First-principles data

At the r2SCAN+rVV10 level, orthorhombic cesium indium oxide (CsInO) (space group Cmce, orthorhombic) shows an optical dielectric constant (real part, 633 nm) of 1.3 and an imaginary part of the relative permittivity at 633 nm of 1.4.
According to r2SCAN, tetragonal HfRhPdZn intermetallic (space group I-4m2, tetragonal) has an optical dielectric constant (real part, 633 nm) of 1.6 and an imaginary part of the relative permittivity at 633 nm of 18.